compound & method & remark & free-atom-referenced adsorption energy once the atom has entered or restructured the surface [eV] \\
\hline
lone Co adatom on 1.5% biaxially compressed Al(111) & r2SCAN+rVV10 & this method missed its lab check on metal adatoms; functionals disagree on its spin; one such structure, met by chance & -4.681 \\